PET-MAD-S 1.6+D3(BJ) (machine-learned potential) run on CsSnFBr2 (P21/m) finished: shear modulus (Hill average) = 8.27 GPa, Young's modulus (Hill average) = 21.45 GPa, Poisson's ratio (Hill average) = 0.297, longitudinal speed of sound in a polycrystal = 2.482 km/s, transverse speed of sound in a polycrystal = 1.333 km/s, elastic Debye temperature = 141.5 K
PET-OMat-S (machine-learned potential) run on ScHfZnCd (P4mm) finished: shear modulus (Hill average) = 29.21 GPa, Young's modulus (Hill average) = 78.61 GPa, elastic constant C11 = 107.8 GPa, elastic constant C12 = 68.52 GPa, elastic constant C13 = 81.31 GPa, elastic constant C33 = 87.87 GPa
PET-OMat-S (machine-learned potential) run on CaMg3Bi2N6 (P1) finished: shear modulus (Hill average) = 42.92 GPa, Young's modulus (Hill average) = 111.6 GPa, Poisson's ratio (Hill average) = 0.299, longitudinal speed of sound in a polycrystal = 5.285 km/s, transverse speed of sound in a polycrystal = 2.827 km/s, elastic Debye temperature = 374.3 K
SevenNet-0+D3(BJ) (machine-learned potential) run on ordered InSe0.5S0.5 (P2/m) finished: shear modulus (Hill average) = 13.98 GPa, Young's modulus (Hill average) = 37.03 GPa, highest zone-centre vibration of the computed cell = 275.4 cm⁻¹, energy of mixing from InS and InSe in the R-3m structure = 3.969 meV/atom, Poisson's ratio (Hill average) = 0.325